A surface Ir atom (bonded to 9 Ir, and to Br of the adsorbate; 1.2 Å below the adsorbate-free surface's top heavy atom; one of 2 alike) beside reacted Br2 (split into 2 × Br (on Ir)) on Ir(111), with a quarter layer of O in fcc hollows (2×2) (coverage 0.98 per nm²) was studied in r²SCAN ΔSCF on r²SCAN+rVV10 geometries (remark: other products may be lower), where its core-level Ir 4f7/2 binding energy (from the Fermi level, calibrated to one measured line) equals 60.52 eV, its core-level Ir 4f7/2 binding-energy shift (relative to the substrate's own line) equals -0.29 eV, its initial-state part of the Ir 4f7/2 shift (relative to the substrate's own line) equals -0.35 eV and its final-state (screening) part of the Ir 4f7/2 shift (relative to the substrate's own line) equals 0.06 eV.